First-principles data

According to HSE06 with spin-orbit coupling, MgSb4Te4 [R-3m] has a HSE06 separation of the Weyl nodes closest to the Fermi level of 0.00 Å⁻¹ and a log₁₀ of the HSE06 free-electron density n (cm⁻³) at 300 K of 18.3. According to r²SCAN, Sr3YCu8O16 [P-4] has a mean atomic volume of 11.6 Å3/atom. According to r²SCAN+rVV10, AlCrGeSe5 [P21/c] has a formation enthalpy of -0.66 eV atom⁻¹. At the r²SCAN level, Mn2Co3 [R-3m] shows a bulk modulus K of 149 GPa. At the r²SCAN+rVV10 level, Sc2SbTe5 [P1] shows a mean atomic volume of 31.3 Å3/atom. According to r²SCAN, NaScV2O6 [Pmc21] has a formation enthalpy of -2.86 eV atom⁻¹. At the r²SCAN+U level, La2Ni2O5 [C2/c] shows a bulk modulus K of 136 GPa. According to r²SCAN+D4, Ge3Sb2Se3 [Pm-3m] has a magnetic moment of 0.00 μB per atom. At the r²SCAN+rVV10 level, Bi2SiS5 [P21/c] shows a calculated bandgap energy of 2.00 eV. According to r²SCAN, Na2W4O13 [C2/m] (no spin) has a calculated bandgap energy of 2.79 eV. As measured, Na2W4O13 (P-1) has a band gap of 3.1 eV. At the r²SCAN+U level, CaAg2VO4 [P-1] shows a calculated direct band gap of 1.17 eV. According to r²SCAN+rVV10, Cu4AuPO4 [P-1] has a highest magnetic moment on any atom of 0.44 Bohr magnetons and an energy change from FM to the most stable non-FM ordering of -7 meV per magnetic atom. According to r²SCAN, Y3N [P63/mmc] has a formation enthalpy of -0.91 eV atom⁻¹. According to r²SCAN+rVV10, GeRu2O7 [P-1] has a crystallographic density D_x of 6.33 g/cm3, a signed distance to the hull of all other phases (positive above) of 113 meV/atom, an E_coh of 4.95 eV atom⁻¹ and a total DOS at the Fermi energy of 0.31 per eV per atom. At the r²SCAN+rVV10 level, Ag2ZnCoS3 [C2] shows a crystallographic density D_x of 5.25 g/cm3, a signed distance to the hull of all other phases (positive above) of 165 meV/atom and an E_coh of 3.52 eV atom⁻¹. At the r²SCAN+U+rVV10 level, FeNb2O7 [P-1] shows a mean atomic volume of 11.6 Å3/atom.